Computed values

r2SCAN ΔSCF on r2SCAN+rVV10 geometries run on bare (110)-oriented tantalum surface, surface Ta atom (bonded to 10 Ta, and to 2 C and O of the adsorbate; level with the adsorbate-free surface's top heavy atom) beside the adsorbed product of the step W(CO)5* → W(CO)4* + CO* (earlier: W(CO)6 dissociates at its bond to CO), coverage 0.81 per nm² (remark: its lab check passed, but had no case like this; the product may have lower forms) finished: Ta 4f7/2 core-level binding energy relative to EF (calibrated against one experimental peak) = 22.16 eV, Ta 4f7/2 binding energy shift relative to the substrate peak = 0.60 eV, initial-state contribution to the Ta 4f7/2 core-level shift relative to the substrate peak = 0.45 eV, final-state contribution to the Ta 4f7/2 core-level shift relative to the substrate peak = 0.15 eV